Al on Si's site next to Se on Si's site in diamond cubic Si [Fd-3m] (charge 0, spin 1/2, about C3v symmetry, nucleus: Se with 3 Si at 2.50 to 2.51 Å and 1 Al at 2.55 Å, part of the defect, 2.5 Å from the atom with the most spin) was studied in r²SCAN on HSE06 geometries (remark: probably depends on the cell's size; the isotropic part lacks core polarization; in a test radical the isotropic part was over 25% off the all-electron value), where its selenium-77 isotropic hfcc equals 1270 MHz and its ⁷⁷Se dipolar hyperfine constant T (A∥ = A_iso + 2T) equals 17.7 MHz.